Simulation summary

At the HSE06 on r2SCAN geometries level, a Ga atom (bonded to 4 O; 3.83 Å from the defect) at an O vacancy holding one H (charge +1; as H on metal; the missing O was bonded to 1 In, 1 Ga and 1 Zn; nearest metals Zn at 2.0 Å, Ga at 2.0 Å, In at 2.5 Å, Ga at 2.7 Å and Ga at 3.1 Å) in glassy InGaZnO₄ (remark: such values missed their lab check; a learned potential made the glass) shows a quadrupole coupling C_Q of ⁷¹Ga of 29.5 MHz.

According to LAK on r2SCAN geometries, a Ga atom (bonded to 6 O at 1.88 to 2.07 Å) in amorphous In-Ga oxide (In:Ga = 1:5) (defect-free, quenched sample 1) (remark: such values missed their lab check; a learned potential made the glass) has a quadrupole coupling C_Q of ⁷¹Ga of -9.8 MHz.

At the LAK on r2SCAN geometries level, a Ga atom (bonded to 4 O; 2.99 Å from the defect) at interstitial H (charge -1; as a hydroxyl; nearest metals Zn at 2.5 Å, Ga at 2.5 Å, In at 2.7 Å, Ga at 2.8 Å and Ga at 2.8 Å) in amorphous indium gallium zinc oxide with an atomic ratio of In:Ga:Zn = 2:2:1 (remark: such values missed their lab check; a learned potential made the glass; metals trap two of the electrons, and in HSE06 such forms are almost never as stable as charge +1) shows a quadrupole coupling C_Q of ⁷¹Ga of -12.9 MHz.

At the LAK on r2SCAN geometries level, a Ga atom (bonded to 4 O; to 5 O without the defect; 3.68 Å from the defect) at interstitial H (charge -1; as a hydroxyl; nearest metals Ga at 2.3 Å, Zn at 2.3 Å, In at 2.6 Å, Ga at 2.8 Å and Ga at 3.0 Å) in amorphous In-Ga-Zn oxide (In:Ga:Zn = 1:2:1) (remark: such values missed their lab check; a learned potential made the glass; it may ionize in a larger cell; metals trap two of the electrons, and in HSE06 such forms are almost never as stable as charge +1) shows a quadrupole coupling C_Q of ⁷¹Ga of 15.8 MHz.

At the DFT (r2SCAN) level, a Ga atom (bonded to 4 O; to 5 O without the defect; 2.30 Å from the defect) at an O vacancy (charge 0; the missing O was bonded to 3 Ga; nearest metals Ga at 1.4 Å, Ga at 1.5 Å, Ga at 2.3 Å, Ga at 3.2 Å and Ga at 3.6 Å) in glassy Ga₂O₃ (remark: such values missed their lab check; a learned potential made the glass) shows a quadrupole coupling C_Q of ⁷¹Ga of -25.5 MHz and a field-gradient asymmetry η of 0.79.

At the LAK on r2SCAN geometries level, a Ga atom (bonded to 4 O at 1.81 to 1.89 Å) in amorphous indium-gallium oxide (1:1 In:Ga) (pristine, quenched model 3) (remark: such values missed their lab check; a learned potential made the glass) shows a quadrupole coupling C_Q of ⁷¹Ga of -21.3 MHz.

According to LAK on r2SCAN geometries, a Ga atom (bonded to 4 O; 3.97 Å from the defect) at an O vacancy (charge 0; the missing O was bonded to 3 In and 1 Ga; nearest metals Ga at 1.6 Å, In at 1.9 Å, In at 2.4 Å, In at 2.5 Å and In at 3.7 Å) in amorphous indium-gallium oxide (3:1 In:Ga) (remark: such values missed their lab check; a learned potential made the glass) has a quadrupole coupling C_Q of ⁷¹Ga of 29.2 MHz.

At the DFT (r2SCAN) level, a Ga atom (bonded to 4 O; 3.96 Å from the defect) (the higher in coupling of 2 such) at an O vacancy holding two H (charge 0; as two H on metals; the missing O was bonded to 3 In and 1 Zn; nearest metals In at 2.1 Å, Zn at 2.3 Å, In at 2.5 Å, In at 2.6 Å and Zn at 3.4 Å) in amorphous indium gallium zinc oxide with an atomic ratio of In:Ga:Zn = 1:1:2 (remark: such values missed their lab check; a learned potential made the glass; includes a lasting rearrangement of the glass) shows a quadrupole coupling C_Q of ⁷¹Ga of -13.7 MHz and a field-gradient asymmetry η of 0.48.